Computed values

## NdB2C (space group R-3m, no. 166)
r2SCAN results
phonon-limited resistivity at 300 K along the most conductive direction (r2SCAN): 29.00 μΩ-cm
ρ$_{max}$/ρ$_{min}$ over crystal directions in r2SCAN: 2.02
Ziman resistivity ρ$_e$-ph at T = 77 K (r²SCAN): 2.78 μΩ-cm
phonon-limited temperature coefficient of resistivity α (300 K): 0.487 % per K
Drude relaxation time at 300 K (r2SCAN): 9.2 fs
r2SCAN plasma frequency: 3.90 eV

## HfZn (space group Pm-3m)
r2SCAN results
phonon-limited resistivity at 300 K along the most conductive direction (r2SCAN): 20.32 μΩ-cm
ρ$_{max}$/ρ$_{min}$ over crystal directions in r2SCAN: 1.00
Ziman resistivity ρ$_e$-ph at T = 77 K (r²SCAN): 3.94 μΩ-cm
r2SCAN relative temperature coefficient of the electron-phonon resistivity, d(ln ρ)/dT, at 300 K: 0.349 % per K
Drude relaxation time at 300 K (r2SCAN): 30.5 fs
r2SCAN plasma frequency: 2.81 eV

## tetragonal LiSr$_4$ (space group I4/mmm)
r2SCAN results
phonon-limited resistivity at 300 K along the most conductive direction (r2SCAN): 21.38 μΩ-cm

## cubic Ir$_2$MgSc (space group Fm$\bar{3}$m)
r2SCAN results
phonon-limited resistivity at 300 K along the most conductive direction (r2SCAN): 3.55 μΩ-cm
ρ$_{max}$/ρ$_{min}$ over crystal directions in r2SCAN: 1.00
Ziman resistivity ρ$_e$-ph at T = 77 K (r²SCAN): 0.61 μΩ-cm
r2SCAN relative temperature coefficient of the electron-phonon resistivity, d(ln ρ)/dT, at 300 K: 0.361 % per K
electron momentum relaxation time at 300 K (Drude model): 26.7 fs
r2SCAN plasma frequency: 7.19 eV

## hexagonal Na$_2$S$_6$Ta$_3$ (space group P$\bar{6}$2m)
r2SCAN results
phonon-limited resistivity at 300 K along the most conductive direction (r2SCAN): 72.55 μΩ-cm
ρ$_{max}$/ρ$_{min}$ over crystal directions in r2SCAN: 3.62
Ziman resistivity ρ$_e$-ph at T = 77 K (r²SCAN): 14.95 μΩ-cm
r2SCAN relative temperature coefficient of the electron-phonon resistivity, d(ln ρ)/dT, at 300 K: 0.371 % per K
Drude relaxation time at 300 K (r2SCAN): 9.7 fs
r2SCAN plasma frequency: 2.29 eV

## orthorhombic As$_4$Pd$_4$Sm$_3$ (space group Immm)
r2SCAN results
phonon-limited resistivity at 300 K along the most conductive direction (r2SCAN): 51.61 μΩ-cm

## tetragonal Al$_4$Ga$_2$NaNi (space group P4/mmm)
r2SCAN results
phonon-limited resistivity at 300 K along the most conductive direction (r2SCAN): 8.83 μΩ-cm
ρ$_{max}$/ρ$_{min}$ over crystal directions in r2SCAN: 2.01
Ziman resistivity ρ$_e$-ph at T = 77 K (r²SCAN): 1.30 μΩ-cm
r2SCAN relative temperature coefficient of the electron-phonon resistivity, d(ln ρ)/dT, at 300 K: 0.385 % per K
Drude relaxation time at 300 K (r2SCAN): 13.6 fs
r2SCAN plasma frequency: 5.83 eV

## orthorhombic ordered Ta$_{0.25}$Nb$_{0.75}$C (space group Cmmm)
r2SCAN results
phonon-limited resistivity at 300 K along the most conductive direction (r2SCAN): 23.26 μΩ-cm
ρ$_{max}$/ρ$_{min}$ over crystal directions in r2SCAN: 1.10
Ziman resistivity ρ$_e$-ph at T = 77 K (r²SCAN): 3.20 μΩ-cm
r2SCAN relative temperature coefficient of the electron-phonon resistivity, d(ln ρ)/dT, at 300 K: 0.401 % per K
Drude relaxation time at 300 K (r2SCAN): 4.0 fs
r2SCAN plasma frequency: 7.08 eV

## tetragonal Mg$_6$Pd$_3$Sn (space group P4/mmm)
r2SCAN results
phonon-limited resistivity at 300 K along the most conductive direction (r2SCAN): 8.68 μΩ-cm
ρ$_{max}$/ρ$_{min}$ over crystal directions in r2SCAN: 1.46
Ziman resistivity ρ$_e$-ph at T = 77 K (r²SCAN): 2.01 μΩ-cm
r2SCAN relative temperature coefficient of the electron-phonon resistivity, d(ln ρ)/dT, at 300 K: 0.348 % per K
Drude relaxation time at 300 K (r2SCAN): 11.2 fs
r2SCAN plasma frequency: 6.72 eV

## In3SnO6 (space group R3)
r2SCAN results
phonon-limited resistivity at 300 K along the most conductive direction (r2SCAN): 49.65 μΩ-cm
ρ$_{max}$/ρ$_{min}$ over crystal directions in r2SCAN: 1.21
Ziman resistivity ρ$_e$-ph at T = 77 K (r²SCAN): 5.55 μΩ-cm
r2SCAN relative temperature coefficient of the electron-phonon resistivity, d(ln ρ)/dT, at 300 K: 0.408 % per K
Drude relaxation time at 300 K (r2SCAN): 7.9 fs
r2SCAN plasma frequency: 3.44 eV

## Ag5Pb2O6 (space group P-31m)
r2SCAN results
phonon-limited resistivity at 300 K along the most conductive direction (r2SCAN): 41.20 μΩ-cm
ρ$_{max}$/ρ$_{min}$ over crystal directions in r2SCAN: 1.91
Ziman resistivity ρ$_e$-ph at T = 77 K (r²SCAN): 5.54 μΩ-cm
r2SCAN relative temperature coefficient of the electron-phonon resistivity, d(ln ρ)/dT, at 300 K: 0.414 % per K
electron momentum relaxation time at 300 K (Drude model): 17.0 fs
r2SCAN plasma frequency: 2.43 eV

## orthorhombic B$_6$HfMg$_2$ (space group Cmmm)
r2SCAN results
phonon-limited resistivity at 300 K along the most conductive direction (r2SCAN): 6.87 μΩ-cm

## hexagonal Al$_3$NiPrZn (space group P$\bar{6}$m2)
r2SCAN results
phonon-limited resistivity at 300 K along the most conductive direction (r2SCAN): 27.33 μΩ-cm
ρ$_{max}$/ρ$_{min}$ over crystal directions in r2SCAN: 1.11
Ziman resistivity ρ$_e$-ph at T = 77 K (r²SCAN): 5.35 μΩ-cm
r2SCAN relative temperature coefficient of the electron-phonon resistivity, d(ln ρ)/dT, at 300 K: 0.358 % per K
electron momentum relaxation time at 300 K (Drude model): 11.8 fs
r2SCAN plasma frequency: 3.76 eV

## cubic AlLi$_2$Mg (space group F$\bar{4}$3m)
r2SCAN results
phonon-limited resistivity at 300 K along the most conductive direction (r2SCAN): 7.77 μΩ-cm
ρ$_{max}$/ρ$_{min}$ over crystal directions in r2SCAN: 1.00
Ziman resistivity ρ$_e$-ph at T = 77 K (r²SCAN): 0.86 μΩ-cm
r2SCAN relative temperature coefficient of the electron-phonon resistivity, d(ln ρ)/dT, at 300 K: 0.394 % per K
Drude relaxation time at 300 K (r2SCAN): 15.8 fs
r2SCAN plasma frequency: 6.31 eV

## TbScGeSiH2 (space group Amm2)
r2SCAN results
phonon-limited resistivity at 300 K along the most conductive direction (r2SCAN): 19.57 μΩ-cm
ρ$_{max}$/ρ$_{min}$ over crystal directions in r2SCAN: 2.09
Ziman resistivity ρ$_e$-ph at T = 77 K (r²SCAN): 3.77 μΩ-cm
phonon-limited temperature coefficient of resistivity α (300 K): 0.420 % per K
Drude relaxation time at 300 K (r2SCAN): 16.3 fs
r2SCAN plasma frequency: 3.27 eV

## PrNi2AlSi2 (space group Cmmm)
r2SCAN results
phonon-limited resistivity at 300 K along the most conductive direction (r2SCAN): 16.03 μΩ-cm
ρ$_{max}$/ρ$_{min}$ over crystal directions in r2SCAN: 1.33
Ziman resistivity ρ$_e$-ph at T = 77 K (r²SCAN): 2.62 μΩ-cm
r2SCAN relative temperature coefficient of the electron-phonon resistivity, d(ln ρ)/dT, at 300 K: 0.374 % per K
Drude relaxation time at 300 K (r2SCAN): 12.9 fs
r2SCAN plasma frequency: 4.49 eV